Si diffusion along the Σ11 (113)[1-10] symmetric tilt grain boundary in bcc Mo
functional: PBEsol
remark: the same calculation in r2SCAN missed its lab check
ΔE for moving the solute from its most stable bulk Mo site to the segregation site (negative = downhill): -1.24 eV